1. PbGeSi (space group P3m1, no. 156), constrained to the SnGeSi lattice: GGA-PBEsol mean nearest-neighbour distance 2.470 Å, average distance from the Pb site to its 4 nearest neighbors 2.639 Å
2. Nb₆As₅P (space group C2, no. 5): GGA-PBE calculated energy gap 0.00 eV
3. SrAuAs (space group P6₃/mmc, no. 194), -3% biaxial strain parallel to (101̄0): r²SCAN volume 23.8 Å³/atom
4. Cu₃Au₅ (space group I4/mmm, no. 139), -2.4% strain along the [110] axis, no transverse cell relaxation: GGA-PBEsol mean nearest-neighbour distance 2.718 Å, shortest center-to-vertex distance in the Cu coordination polyhedron 2.718 Å, longest Cu bond length in the first coordination shell 2.777 Å
5. SrHg (space group Pm3̄m, no. 221), constrained to the CaHg lattice: PBE+D3 second-order elastic constant C44 39.25 GPa, ν (Hill average) 0.310, polycrystalline longitudinal sound velocity 3.395 km/s, polycrystalline shear wave velocity 1.781 km/s, θD from the mean sound velocity 199.4 K
6. hcp tantalum (space group P6₃/mmc, no. 194): EAM (force field) (remark: doubtful: it relaxed to a cell whose proportions differ from the given one's by over 8%; without LO-TO splitting) ω_max(Γ) 127 1/cm
7. 2H-tungsten diselenide, biaxially strained by +1.6% in the (0001) plane, cell otherwise fixed: PBE+D3(BJ) mean nearest-neighbour distance 2.547 Å, shortest center-to-vertex distance in the W coordination polyhedron 2.547 Å, longest W bond length in the first coordination shell 2.547 Å
8. willemite-II silicon nitride, +2.4% strain along the [001] axis, no transverse cell relaxation: GFN1-xTB (tight binding) conduction-band effective mass 0.77 mₑ; vs measured: Si3N4 (amorphous): electron mass = 0.5 m_e (film, approximate value)